Simulation summary

According to r2SCAN meta-GGA, Mg2Zr2Al (space group I4/mmm) has a volume of 21.1 Å³ per atom.

At the r2SCAN meta-GGA level, BaSrCuO2Se (space group I4/mmm) shows a volume of 19.0 Å³ per atom.